Computed values

gaseous Mo(MeCp)(CO)(NO), name: carbonyl(methylcyclopentadienyl)(nitrosyl)molybdenum
functional: ωB97X-D3(BJ)
zero-point energy: 3.534 eV

gaseous CrO2H2⁻, doublet, anion of: dihydridodioxochromium
functional: ωB97X-D3(BJ)
zero-point energy: 0.522 eV
lowest harmonic wavenumber: 343 cm-1
highest harmonic wavenumber: 1855 cm-1

gaseous Ru(CO)2(N2), name: dicarbonyl(dinitrogen)ruthenium
functional: ωB97X-D3(BJ)
zero-point energy: 0.671 eV
lowest harmonic wavenumber: 43 cm-1
highest harmonic wavenumber: 2435 cm-1

gaseous iPrOH, name: isopropanol
functional: ωB97X-D3(BJ)
zero-point energy: 2.960 eV

gaseous MgF2⁻, doublet, anion of: magnesium difluoride
functional: ωB97X-D3(BJ)
zero-point energy: 0.084 eV

gaseous Pd(CO)2⁻, doublet, anion of: dicarbonylpalladium
functional: ωB97X-D3(BJ)
zero-point energy: 0.379 eV
lowest harmonic wavenumber: 49 cm-1
highest harmonic wavenumber: 1976 cm-1

gaseous GeCl3(OSiH3)⁻, doublet, anion of: trichloro(siloxy)germane
functional: ωB97X-D3(BJ)
zero-point energy: 0.902 eV

gaseous AlH2(NHMe)⁺, doublet, cation of: dihydrido(methylamido)aluminium
functional: ωB97X-D3(BJ)
zero-point energy: 1.799 eV

gaseous GaH(OiPr), name: hydrido(isopropoxo)gallium
functional: ωB97X-D3(BJ)
zero-point energy: 2.831 eV

gaseous SnMe3(SiH3)⁺, doublet, cation of: trimethyl(silyl)tin
functional: ωB97X-D3(BJ)
zero-point energy: 3.601 eV

gaseous CF2=CH⁺, triplet, cation of: 2,2-difluorovinyl radical
functional: ωB97X-D3(BJ)
remark: a ground state's spin is unsure
zero-point energy: 0.649 eV
lowest harmonic wavenumber: 411 cm-1
highest harmonic wavenumber: 3232 cm-1

gaseous SbF2⁻, singlet, anion of: antimony difluoride
functional: ωB97X-D3(BJ)
zero-point energy: 0.075 eV